Crystal & Symmetry & Case & Theory & Surface energy [J/m²] \\
\hline
monoclinic PdAuBi$_4$ & P2$_1$/c, No. 14 & (0 1 0) surface, thickness t = 6.8 Å & DFT-PBEsol & 0.6 \\